DFT results

When YRhP [P-62m] is calculated with optB88-vdW, the computed bandgap energy is 0.0 eV. We ran DD-r2SCANH on Cu2ZrCl6 [R3] and found that its computed bandgap energy is 3.8 eV.